Computed values

1. Nb-Pt-Cu compound NbPtCu<sub>4</sub> (space group F-43m): HSE06 density of electronic states g(E) within roughly 0.4 eV on either side of the Fermi level 0.363 states/eV per atom
2. palladium silver gallium fluoride (PdAg<sub>2</sub>GaF<sub>6</sub>) (space group P-1), (110) surface plane, film thickness 12.9 Å: r²SCAN+SOC (remark: doubtful: it includes the strain energy of another functional's geometry) surface energy σ 0.46 J/m²
3. Co-Fe compound CoFe (space group Pm-3m), (110) surface plane, film thickness 4.0 Å: HSE12s (remark: doubtful: it includes the strain energy of another functional's geometry) surface energy σ 2.56 J/m²
4. titanium palladium silicide (Ti<sub>2</sub>PdSi<sub>2</sub>) (space group P4/mbm), (100) surface plane, film thickness 12.4 Å: optB86b-vdW vacuum work function 3.92 eV
5. ordered Hg<sub>0.25</sub>Zn<sub>0.75</sub>S<sub>0.75</sub>Te<sub>0.25</sub> (space group P3m1): PET-OMat-S (machine-learned potential) average volume per atom 24.1 Å3/atom
6. ordered Ta<sub>0.8</sub>Nb<sub>0.2</sub>Mo (space group P4/mmm): MVS density of electronic states g(E) within roughly 0.2 eV on either side of the Fermi level 0.714 states/eV per atom
7. Mg-Ir-Cu compound Mg<sub>4</sub>IrCu (space group P4/mmm): HSE03 computed electronic band gap 0.00 eV
8. Mg-Sc-Fe compound MgSc<sub>2</sub>Fe (space group P4/mmm), (110) surface plane, film thickness 4.4 Å: r²SCAN+SOC magnetic moment per atom 0.29 Bohr magnetons per atom
9. cubic SrTiO3 (space group Pm-3m), Gd substituting for Sr, 1 in 8: r2SCAN (remark: doubtful) M<sub>tot</sub> per cell 6.804 μ_B, maximum atom-resolved spin moment 6.740 μ_B
10. delta′-dititanium nitride (space group I4<sub>1</sub>/amd), Rh<sub>Ti</sub> center, 1/20 substitution: PET-MAD-S 1.6 (machine-learned potential) substitution energy 1.83 eV
11. Sc-Hf-Pt compound Sc<sub>3</sub>HfPt<sub>12</sub> (space group P4/mmm), V<sub>Sc</sub><sup>×</sup> center (site 1 of 2), 32-site supercell: r2SCAN mean radial shift ⟨Δr⟩ of the defect's first neighbours (negative if inward) -0.050 Å, maximum host-atom displacement 0.130 Å
12. Hf2MnIr (space group P4/mmm), (110) surface, 4.5 Å film: PBEsol+DMFT largest paramagnetic-state d-shell local moment at long times 2.388 μ_B, max. d-shell μ<sub>inst</sub> 2.918 μ_B
13. Sr<sub>3</sub>Zn<sub>6</sub>Ga<sub>3</sub>PbGe<sub>2</sub> (space group Fmm2): r2SCAN average volume per atom 21.1 Å3/atom
14. ScNi5Al4 (space group P4/mmm), (110) surface, 8.2 Å film: PBEsol surface energy σ 1.66 J/m²
15. Mg-Zr-Zn compound MgZrZn<sub>2</sub> (space group Fm-3m), (110) surface plane, film thickness 16.1 Å: r²SCAN+D3(BJ) density of electronic states g(E) within roughly 0.2 eV on either side of the Fermi level 0.393 states/eV per atom
16. ordered Sn<sub>0.5</sub>Si<sub>1.5</sub>GeC (space group C2), Sb<sub>Si</sub> center (site 1 of 2), 1/18 substitution: PBEsol+D3(BJ) computed largest energy gap near the Fermi level 0.307 eV, computed highest occupied to lowest unoccupied eigenvalue gap 0.000 eV